DFT results

CaPb2 (space group #194) by r²SCAN => density of states within about 0.4 eV of the Fermi level 0.377 states/eV per atom, highest zone-centre vibration of the computed cell 170.9 cm⁻¹